Compound	System	Theory	Remark	Result
InGaZnO<sub>4</sub> in a low-density amorphous state at 5.24 g/cm³	O atom (bonded to 2 In and 1 Ga; 2.86 Å from the defect) at interstitial H (charge -1; as H on metal; nearest metals Ga at 1.6 Å, In at 2.0 Å, Ga at 2.9 Å, Ga at 3.1 Å and Ga at 3.1 Å)	LAK on r2SCAN geometries	such values missed their lab check; a learned potential made the glass; usually not the lowest form at this charge	¹⁷O quadrupolar coupling constant C_Q 3.93 MHz
In-Zn-O in the amorphous phase (In:Zn at. ratio 2:1)	O atom (bonded to 3 In and 1 Zn at 2.09 to 2.21 Å), sample 2, generated by quenching, no defect introduced	LAK on r2SCAN geometries	such values missed their lab check; a learned potential made the glass; the sign means little, as η is near 1	¹⁷O quadrupolar coupling constant C_Q 2.16 MHz
Ga-Zn-O in the amorphous phase (Ga:Zn at. ratio 1:1)	O atom (bonded to 2 Ga and 1 Zn; 2.81 Å from the defect) at interstitial H (charge -1; as H on metal; nearest metals Zn at 1.6 Å, Ga at 2.2 Å, Ga at 2.4 Å, Ga at 2.9 Å and Ga at 3.0 Å)	HSE06 on r2SCAN geometries	such values missed their lab check; a learned potential made the glass; usually not the lowest form at this charge	¹⁷O quadrupolar coupling constant C_Q 5.13 MHz
amorphous In-Ga-Zn-O (In:Ga:Zn = 3:1:1)	O atom (bonded to 3 In; 2.37 Å from the defect) at interstitial H (charge -1; as a hydroxyl; nearest metals Ga at 2.3 Å, In at 2.5 Å, In at 2.5 Å, In at 2.8 Å and Ga at 2.9 Å)	LAK on r2SCAN geometries	such values missed their lab check; a learned potential made the glass; it may ionize in a larger cell; metals trap two of the electrons, and in HSE06 such forms are almost never as stable as charge +1; includes a lasting rearrangement of the glass	¹⁷O quadrupolar coupling constant C_Q 5.30 MHz
amorphous In-Ga-Zn oxide (In:Ga:Zn = 5:1:6)	O atom (bonded to 2 In and 2 Zn at 1.93 to 2.25 Å), defect-free, quenched sample 1	LAK on r2SCAN geometries	such values missed their lab check; a learned potential made the glass	¹⁷O quadrupolar coupling constant C_Q 1.99 MHz
Ga-Zn-O in the amorphous phase (Ga:Zn at. ratio 2:1)	O atom (bonded to 2 Ga and 1 Zn; 3.56 Å from the defect) at an O vacancy holding one H (charge -1; as H on metal; the missing O was bonded to 3 Ga; nearest metals Ga at 1.4 Å, Ga at 1.6 Å, Ga at 2.2 Å, Ga at 3.4 Å and Zn at 3.4 Å)	r²SCAN	such values missed their lab check; a learned potential made the glass; metals trap two of the electrons, and in HSE06 such forms are almost never as stable as charge +1	¹⁷O quadrupolar coupling constant C_Q 4.91 MHz; asymmetry parameter of the nuclear quadrupole interaction 0.83
amorphous In-Zn oxide (In:Zn = 1:5)	O atom (bonded to 3 In and 1 Zn at 2.07 to 2.20 Å), defect-free, quenched sample 2	LAK on r2SCAN geometries	such values missed their lab check; a learned potential made the glass	¹⁷O quadrupolar coupling constant C_Q 2.60 MHz
amorphous In-Ga-Zn-O (In:Ga:Zn = 2:1:1)	O atom (neighbours Ga at 1.85 Å (which has 4 O), In at 2.10 Å (5 O), In at 2.17 Å (5 O); 2.63 Å from the defect) at an O vacancy holding one H (charge +1; as H on metal; the missing O was bonded to 2 In and 2 Zn; nearest metals Zn at 1.8 Å, Zn at 2.0 Å, In at 2.3 Å, In at 2.6 Å and Ga at 3.4 Å)	r²SCAN	such values missed their lab check; a learned potential made the glass	¹⁷O quadrupolar coupling constant C_Q 6.12 MHz; asymmetry parameter of the nuclear quadrupole interaction 0.46
amorphous In-Ga-Zn oxide (In:Ga:Zn = 5:1:3)	O atom (bonded to 2 In and 2 Zn; 3.13 Å from the defect) at an O vacancy holding one H (charge -1; as H on metal; the missing O was bonded to 1 Ga and 2 Zn; nearest metals Zn at 2.0 Å, Zn at 2.0 Å, Ga at 2.1 Å, In at 2.6 Å and Ga at 3.3 Å)	HSE06 on r2SCAN geometries	such values missed their lab check; a learned potential made the glass; metals trap two of the electrons, and in HSE06 such forms are almost never as stable as charge +1; the sign means little, as η is near 1	¹⁷O quadrupolar coupling constant C_Q -3.67 MHz
amorphous In-Ga-Zn oxide (In:Ga:Zn = 1:1:4)	O atom (bonded to 1 In, 1 Ga and 1 Zn; 3.22 Å from the defect) at interstitial H (charge +1; as a hydroxyl; nearest metals Zn at 2.5 Å, Zn at 2.5 Å, In at 2.6 Å, Zn at 2.7 Å and In at 2.7 Å)	r²SCAN	such values missed their lab check; a learned potential made the glass; includes a lasting rearrangement of the glass	¹⁷O quadrupolar coupling constant C_Q 5.19 MHz; asymmetry parameter of the nuclear quadrupole interaction 0.66
In-Zn-O in the amorphous phase (In:Zn at. ratio 1:1)	O atom (bonded to 3 In and 1 Zn; 3.37 Å from the defect) at an O vacancy holding one H (charge +1; as H on metal; the missing O was bonded to 4 In; nearest metals In at 2.1 Å, In at 2.2 Å, In at 2.8 Å, Zn at 3.2 Å and In at 3.2 Å)	HSE06 on r2SCAN geometries	such values missed their lab check; a learned potential made the glass; includes a lasting rearrangement of the glass	¹⁷O quadrupolar coupling constant C_Q -2.55 MHz
amorphous In-Ga-Zn-O (In:Ga:Zn = 2:2:1)	O atom (bonded to 1 In and 2 Ga at 1.81 to 2.07 Å), sample 1, generated by quenching, no defect introduced	LAK on r2SCAN geometries	such values missed their lab check; a learned potential made the glass	¹⁷O quadrupolar coupling constant C_Q 5.30 MHz